Calculated properties

## zinc-blende GaAs, Si-vacancy pair (SiAs–VGa), charge -1, spin 1/2, about Cs symmetry, nucleus: As with 3 Ga at 2.46 Å, with the most spin
DD-PBE0 on HSE06 geometries results
remark: this charge is never the stable one; the isotropic part lacks core polarization
isotropic ⁷⁵As hyperfine coupling a: 255 MHz
axial ⁷⁵As hyperfine coupling b (A∥ = a + 2b): 168 MHz